r2SCAN meta-GGA predicts that β-strontium imide has a V/N of 14 A^3/atom.